First-principles data

Formula & Symmetry & System & Functional & Remark & Result & experimental value \\
\hline
CoIn2 & - & thin (101)-oriented layer, about 8 Å thick & r2SCAN & doubtful: the cells may be in different spin or electronic states, so their differences needn't come from the stated change & density of states within about 0.2 eV of the Fermi level 0.810 states/eV per atom & - \\
MgPb2SSe2 & No. 44 & (010) face, 5.9 Å film & rSCAN & - & electron affinity 3.12 eV & - \\
Hg3S2Se & Cc & (010) surface, 6.3 Å film & r2SCAN & - & ionization potential 5.67 eV & - \\
Cr8Ru5 & No. 166 & (10-11) face, 11.8 Å film & r2SCAN & - & work function 4.44 eV & - \\
Cs2CdGeTe4 & I-42m & (100) surface, 13.5 Å film & r2SCAN & - & electron affinity 3.94 eV & - \\
Pd2CuSn & No. 47 & - & PBEsol & - & volume 15.1 Å³ per atom & - \\
La2Rh3GaSi4 & No. 115 & neutral Si self-interstitial, 30-atom cell & HSE06 & - & density of states within about 0.4 eV of the Fermi level 0.356 states/eV per atom & - \\
Ga2S3 & No. 109 & Al at the Ga position, 1 in 16 & DD-r2SCANH & - & theoretical widest gap near the Fermi level 4.548 eV; theoretical gap between filled and empty levels 4.548 eV & undoped Ga2S3 (Cc): band gap = 3.2 eV \\